Calculated properties

We ran r²SCAN+U+rVV10 on Rb2NaCrBr6 (Fm-3m) and found that its energy above hull is 18 meV/atom and its density is 3.98 g/cm³.
When K<sub>2</sub>YGaI<sub>6</sub> (R3) is calculated with r²SCAN+rVV10, the mean Bader charge (K) is 0.85 e, the mean Bader charge (Y) is 1.98 e, the mean Bader charge (Ga) is 0.59 e and the mean Bader charge (I) is -0.71 e.